We ran DFT (r2SCAN) on Sn diffusion in bulk hcp Ru (remark: this method missed its lab check) and found that its migration energy of the Sn–vacancy pair on Ru sites is 2.53 eV.